Simulation summary

L12 TaRh3(1 1 1) surface (#221), 6.7 Å thick film
functional: PET-MAD-S 1.6 (machine-learned potential)
E_surf: 2.74 J/m²

CsMgInAs2 (C2/m)
functional: PET-MAD-S 1.6 (machine-learned potential)
average volume per atom: 32.3 Å³ per atom

Al5NAs4(0 1 0) surface (#8), 7.7 Å thick film
functional: DFT-r2SCAN
valence band maximum below the vacuum level: 5.54 eV

Mn3Ge2 (manganese germanide) (#166)
functional: DFT-r2SCAN
remark: doubtful
Voigt–Reuss–Hill shear modulus: 69.50 GPa
polycrystalline Young's modulus (Hill): 174.1 GPa
elastic stiffness c11: 238.3 GPa
elastic stiffness c12: 93.83 GPa
elastic stiffness c13: 50.72 GPa
elastic stiffness c33: 200.1 GPa

MgAu2Ga (P63/mmc), (10-10) surface, 3.8 Å film
functional: DFT-r2SCAN
E_surf: 1.23 J/m²

In6GaSb7 (indium gallium antimonide) (#1), neutral Va_In (site 2 of 6), relative to the pure elements, supercell of 28 atoms
functional: optB88-vdW
remark: doubtful: it includes the strain energy of another functional's geometry
ΔE_f: 1.70 eV

bcc chromium(3 1 1) surface, 6.4 Å thick film
functional: DFT-PBEsol
E_surf: 4.02 J/m²
lab value: Cr (bcc, Im-3m): mean surface energy = 2.2 J/m²

dizirconium silicide (Zr2Si) (#140)
functional: r2SCAN-L
near-Fermi-level density of states (DOS, window half-width ≈ 0.4 eV): 0.595 states/eV per atom

WAl12 intermetallic (#204), Pb_Al, on 1 of 24 sublattice sites
functional: DFT-r2SCAN
a-axis lattice constant: 7.617 Å
average distance from the impurity site to the 11 nearest atoms: 2.952 Å
change in cell volume per atom: 3.118 %

Cd2HgSe2Te(11-20) surface (#156), 4.4 Å thick film
functional: DFT-r2SCAN
E_surf: 0.22 J/m²

Ag14InSn intermetallic (#123)
functional: DFT-r2SCAN
a-axis lattice constant: 5.989 Å
c-axis length: 8.003 Å

HfTiZnGa (I-4m2), (100) surface, 8.2 Å film
functional: DFT (LDA)
remark: doubtful: it includes the strain energy of another functional's geometry
E_surf: 1.96 J/m²

Ta2NiAl3 intermetallic (#194)
functional: EAM (force field)
remark: doubtful: it relaxed to a cell whose proportions differ from the given one's by over 8%
Voigt–Reuss–Hill shear modulus: 33.87 GPa
polycrystalline Young's modulus (Hill): 93.09 GPa
elastic stiffness c11: 166.4 GPa
elastic stiffness c12: 96.35 GPa
elastic stiffness c13: 98.69 GPa
elastic stiffness c33: 193.5 GPa

Ta3WRu2 intermetallic (#74)
functional: PET-OMAD-S (machine-learned potential)
enthalpy of formation: -0.30 eV/atom

SiBiTe3 (P-31m)
functional: rev-vdW-DF2
reciprocal of the direction-averaged inverse hole effective mass: 0.328 m0

CaCrNiP2 (F222)
functional: DFT-r2SCAN
near-Fermi-level density of states (DOS, window half-width ≈ 0.4 eV): 0.570 states/eV per atom

Pt3Cu2Al10 intermetallic (#12), neutral Va_Cu, relative to the pure elements, supercell of 45 atoms
functional: DFT-r2SCAN
remark: doubtful
ΔE_f: 1.67 eV

BaPtAl6 intermetallic (#123), neutral Al_Pt, periodic cell with 32 atoms
functional: DFT-r2SCAN
near-Fermi-level density of states (DOS, window half-width ≈ 0.4 eV): 0.247 states/eV per atom

Ag6Cu5Al intermetallic (#38), neutral Va_Cu (next to 4 Ag and 8 Cu), relative to the pure elements, supercell of 36 atoms
functional: DFT-PBEsol
ΔE_f: 0.83 eV

NiAgZn4 (C2/m), (100) surface, 12.9 Å film
functional: DFT-HSE06
work function: 3.64 eV

Co3Al4 intermetallic (#160), (11-20) slab, 6.8 Å thick film
functional: HISS
remark: doubtful
work function: 4.19 eV

ordered Cd0.8Zn0.2S0.8Te0.2 (#44)
functional: DFT-HSE06
calculated minimum direct band gap: 1.403 eV

Ti2Rh (I4/mmm), (110) surface, 6.4 Å film
functional: HISS
near-Fermi-level density of states (DOS, window half-width ≈ 0.2 eV): 0.863 states/eV per atom

YFeCrSi2 (I-4m2), (100) surface, 5.8 Å film
functional: DFT-PBEsol
near-Fermi-level density of states (DOS, window half-width ≈ 0.2 eV): 0.676 states/eV per atom
spin polarisation near the Fermi level: -11.81 %
largest atomic spin magnetic moment: 2.396 μ_B

indium phosphate (InPO4) (#141)
functional: DFT-PBEsol
calculated maximum gap around the Fermi energy: 3.114 eV
calculated energy of the lowest unoccupied state relative to the highest occupied state: 3.114 eV
lab value: InPO4 (orthorhombic, Cmcm): band gap = 4.5 eV

YRuSi (yttrium ruthenium silicide) (#129), Ti_Ru, on 1 of 8 sublattice sites
functional: DFT-HSE06
substitution energy: 1.73 eV

KNaTeBr6 (P312), neutral Br vacancy, 27-atom cell
functional: DFT (LDA)
total magnetic moment per cell: 1 μ_B
largest atomic spin magnetic moment: 0.512 μ_B

ThCd2 intermetallic (#191)
functional: PET-OMat-S (machine-learned potential)
average volume per atom: 26.0 Å³ per atom

okayamalite (Ca2B2SiO7), (1 0 0) slab, 7.1 Å thick film
functional: DFT-r2SCAN
electron affinity: 0.87 eV

MgRuCoSi (magnesium ruthenium cobalt silicide) (#216), neutral Ru_Co, relative to the pure elements, supercell of 32 atoms
functional: DFT-HSE06
remark: doubtful: it includes the strain energy of another functional's geometry
ΔE_f: -0.43 eV

YNiIn2 intermetallic (#63), (0 0 1) slab, 10.9 Å thick film
functional: PET-OMat-S (machine-learned potential)
E_surf: 1.15 J/m²

Sc2AgSi2 (scandium silver silicide) (#127), Zr_Sc, on 1 of 12 sublattice sites
functional: DFT (LDA)
near-Fermi-level density of states (DOS, window half-width ≈ 0.4 eV): 0.473 states/eV per atom